First-principles data

1. Au7CuAl2 (I4/mmm): PET-OMAD-S (machine-learned potential) (remark: doubtful: it relaxed to a cell whose proportions differ from the given one's by over 8%) G_H 18.94 GPa, aggregate Young's modulus Y (VRH) 54.19 GPa, single-crystal elastic constant C11 154.6 GPa, single-crystal elastic constant C12 118.8 GPa, single-crystal elastic constant C13 125.0 GPa, single-crystal elastic constant C33 130.8 GPa
2. tetragonal As2LaO8Sr (No. 82), tin on the arsenic site (Sn_As) (site 1 of 2), 1 of 4 replaced: OFR2 DOS near E_F (about ±0.4 eV) 0.859 states/eV per atom
3. monoclinic Mo3S10Ti2 (No. 8): r²SCAN (remark: doubtful: it includes the strain energy of another functional's geometry) enthalpy of formation -1.11 eV per atom
4. tetragonal CuTiZr (No. 129), silver on the titanium site (Ag_Ti), 1 of 8 replaced: r²SCAN+rVV10+SOC DOS near E_F (about ±0.4 eV) 0.883 states/eV per atom
5. tetragonal Cl6Cs2MgMn (No. 139), tellurium on the chlorine site (Te_Cl), 1 of 18 replaced: r²SCAN+rVV10 maximum local spin moment 4.574 Bohr magnetons
6. monoclinic ordered Hf0.25Zr0.25Ti0.5S2 (No. 12), ultrathin sheet, 1-layer: rVV10 CBM depth below vacuum 5.78 eV
7. tetragonal Co4Sc5Sn (No. 123): r²SCAN (remark: doubtful: it relaxed to a cell whose proportions differ from the given one's by over 8%; without LO-TO splitting) maximum zone-center phonon frequency (no LO-TO splitting) 302 cm⁻¹
8. monoclinic BiNa2Te4Y (No. 10): HSE06 computed largest eigenvalue gap in the neighborhood of the Fermi level 1.904 eV, computed gap between the highest occupied and lowest unoccupied levels 1.904 eV
9. YScSe2 (R-3m), Te substituting for Se, 1 in 14: OFR2 (remark: doubtful: it includes the strain energy of another functional's geometry) substitutional energy 1.10 eV
10. tetragonal ordered Zr0.6Ti0.4N (No. 139): r²SCAN+D3(BJ)-ATM mean atomic volume 11.1 Å³ per atom
11. tetragonal AuCaCuGe2 (No. 119): PBEsol DOS near E_F (about ±0.2 eV) 0.309 states/eV per atom
12. (010) monoclinic Cl2HgO2Pb2 surface (No. 12), 9.7-Å-thick slab: MS2 ionisation energy 5.82 eV
13. Nb5Mo7Pt2Al2 (Pm), neutral Al vacancy (next to 7 Mo and 5 Nb), 32-atom cell: PBEsol DOS near E_F (about ±0.4 eV) 0.966 states/eV per atom
14. trigonal Au2BaLaSn2 (No. 164): PET-OMat-S (machine-learned potential) single-crystal elastic constant C44 18.47 GPa, Poisson's ratio (Voigt–Reuss–Hill average) 0.297, longitudinal sound speed in the polycrystalline material 3.072 km s⁻¹, v_t (polycrystal) 1.650 km s⁻¹, Debye temperature Θ_D from the average sound velocity 178.3 K
15. Ti6CO2 (P-31m): PBEsol+DMFT largest screened d-shell local moment in the paramagnetic phase 0.147 Bohr magnetons, max. d-shell μ_inst 1.591 Bohr magnetons
16. rhombohedral Mg2Pd3Sn2 (No. 160), lithium on the palladium site (Li_Pd) (site 2 of 3), 1 of 12 replaced: SG4 (remark: doubtful: it includes the strain energy of another functional's geometry) substitutional energy 0.97 eV
17. trigonal cobaltic chloride (No. 162), ultrathin sheet, 1-layer: HSE06 ionisation energy 8.31 eV
18. MgHgS2 (R-3m), I substituting for S, 1 in 14: HSE06 (remark: doubtful: it includes the strain energy of another functional's geometry) substitutional energy 1.61 eV
19. RbNbS3 (Cmc21), (010) surface, 12.1 Å film: GAM (remark: doubtful: it includes the strain energy of another functional's geometry) surface energy γ 0.11 J/m^2
20. TiNb2Ga4 (I4/mmm): r²SCAN+SOC (remark: doubtful: it includes the strain energy of another functional's geometry) enthalpy of formation -0.37 eV per atom
21. Nb3MoCN2 (Immm), (100) surface, 6.5 Å film: r²SCAN average nearest-neighbor distance ⟨d_NN⟩ 2.095 Å, extent of the slab's atomic coordinates along the surface normal 4.718 Å, shortest interatomic distance 1.985 Å
22. tetragonal MgPd2Y3 (No. 123): PBEsol single-crystal elastic constant C33 60.64 GPa, single-crystal elastic constant C44 32.27 GPa, Poisson's ratio (Voigt–Reuss–Hill average) 0.328, longitudinal sound speed in the polycrystalline material 3.992 km s⁻¹, v_t (polycrystal) 2.021 km s⁻¹, Debye temperature Θ_D from the average sound velocity 237.9 K
23. trigonal C5Si3TaTi (No. 156), molybdenum on the tantalum site (Mo_Ta), 1 of 4 replaced: PBEsol DOS near E_F (about ±0.4 eV) 0.197 states/eV per atom
24. (110) tetragonal Pd4RuTi3 surface (No. 123), 11.2-Å-thick slab: r²SCAN DOS near E_F (about ±0.2 eV) 0.668 states/eV per atom